First-principles data

- β-DyAl3: DFT (r2SCAN) shear modulus of elasticity 66 GPa, E-modulus 157 GPa
- Cu2ZnSiTe2Se2 in C2: r2SCAN+rVV10 shear modulus of elasticity 29 GPa, E-modulus 76.7 GPa